DFT results

r2SCAN with semicore states predicts that an O atom (bonded to 3 In at 2.05 to 2.34 Å) in amorphous phase of InGaZnO$_4$ (3 K/ps quench) (defect-free, melt-quenched sample 4) (remark: such values missed their lab check; a learned potential made the glass) has a ¹⁷O C_Q of 3.51 MHz.